Simulation summary

DFT (LDA) gives α-quartz silicon(IV) oxide (No. 154) (remark: doubtful: it includes the strain energy of another functional's geometry) a total energy with respect to the Ima2 structure of -16.91 meV atom⁻¹.
MACE-MPA-0 (machine-learned potential) gives barium indium oxide (Ba2In2O5) (No. 25) a total energy with respect to the Ima2 structure of 59.41 meV atom⁻¹.